Calculations on the sulfur self-interstitial in ordered Hg0.75Zn0.25S (space group P-43m) (in the growth that favours it most) with r2SCAN+rVV10 with HSE06 band edges (remark: further charges may be stable) yield a formation energy ΔE_f with the Fermi level at the center of the bandgap of 1.33 eV. Calculations on a vacant selenium site in Al4SnSe7 (space group Pc) (site 2a at 0.37 0.42 0.69, in the growth that favours it most) with r2SCAN+rVV10 with HSE06 band edges yield a formation energy ΔE_f with the Fermi level at the center of the bandgap of 1.81 eV. With r2SCAN with HSE06 band edges, we obtain for Sc on In's site in Sc4In2O9 (space group P-3c1) (in the growth that favours it most) (remark: further charges may be stable) a formation energy ΔE_f with the Fermi level at the center of the bandgap of -0.07 eV. With r2SCAN+rVV10 with HSE06 band edges, we obtain for a vacant zinc site in Sr2ZnBiP (space group P2_1/m) (in the growth that favours it most) a formation energy ΔE_f with the Fermi level at the center of the bandgap of 1.14 eV. With r2SCAN+rVV10 with HSE06 band edges, we obtain for a vacant tellurium site in rhombohedral GeSb2Te4 (site 6c at 0 0 0.13, in the growth that favours it most) (remark: further charges may be stable) a formation energy ΔE_f with the Fermi level at the center of the bandgap of 1.57 eV. With r2SCAN+rVV10 with HSE06 band edges, we obtain for a chlorine dopant on an oxygen site in PtOF2 (space group Pca2_1) (in equilibrium with the phases into which the crystal would decompose) (remark: further charges may be stable) a formation energy ΔE_f with the Fermi level at the center of the bandgap of 2.56 eV. With r2SCAN+rVV10 with HSE06 band edges, we obtain for a strontium dopant on a rubidium site in ordered Cs0.4Rb0.6Br (space group C2/m) (site 2a at 0 0 0, in the growth that favours it most) a formation energy ΔE_f with the Fermi level at the center of the bandgap of -2.01 eV. Calculations on Ga vacancy in MgGa2SnAs4 (space group I-42m) (in the growth that favours it most) with r2SCAN+rVV10 with HSE06 band edges (remark: further charges may be stable) yield a formation energy ΔE_f with the Fermi level at the center of the bandgap of 1.93 eV. Calculations on the oxygen self-interstitial in Ba(NO3)Cl (space group Pnma) (in equilibrium with the phases into which the crystal would decompose) with r2SCAN with HSE06 band edges (remark: further charges may be stable) yield a formation energy ΔE_f with the Fermi level at the center of the bandgap of 1.76 eV. With r2SCAN+rVV10 with HSE06 band edges, we obtain for the cadmium self-interstitial in HgCd2S3 (space group Cc) (in the growth that favours it most) (remark: further charges may be stable) a formation energy ΔE_f with the Fermi level at the center of the bandgap of 1.03 eV. Calculations on the oxygen self-interstitial in La2Zr2O7 (space group C2/m) (in the growth that favours it most) with r2SCAN with HSE06 band edges (remark: further charges may be stable) yield a formation energy ΔE_f with the Fermi level at the center of the bandgap of 0.97 eV. Calculations on the oxygen self-interstitial in Ca4LaO(BO3)3 (space group Cm) (in the growth that favours it most) with r2SCAN with HSE06 band edges yield a formation energy ΔE_f with the Fermi level at the center of the bandgap of 0.56 eV.